Calculated properties

NiCrO₄ (nickel chromium oxide) (Cmcm), (010) surface plane, top layer 2 O, then Cr
functional: r2SCAN+U
filled surface states above valence top: 0.41 eV
tensile surface stress averaged over directions: 1.3 N/m

V₂MoO₈ (vanadium molybdenum oxide) (C2/m), (201) surface plane, top layer a half-occupied layer of MoO, then O, from the bulk band edges
functional: DFT-HSE06
electron affinity: 6.64 eV